Simulation summary

Formula  Space group  System  Functional  Remark  Result
(110)-oriented tetragonal Ca5Ga surface  P4/mmm  10.6 Å thick film  DFT-PBEsol  -  work function 2.89 eV
tetragonal GaAl3As2Sb2  P-4m2  silicon-on-gallium substitution (Si_Ga), on 1 of 4 sublattice sites  DFT-HSE06  -  energy of substitution 1.82 eV
tetragonal SrAu4As2  P4_2/mnm  neutral missing arsenic atom (v_As), 28-atom supercell, referenced to the pure elements  DFT-HSE06  doubtful: it includes the strain energy of another functional's geometry  defect formation energy 0.70 eV
1T-niobium disulfide  P-3m1  -  HSE06+D3(BJ)  -  elastic stiffness constant C33 79.06 GPa; elastic stiffness constant C44 30.32 GPa; Poisson's ratio from the Hill-averaged bulk and shear moduli 0.174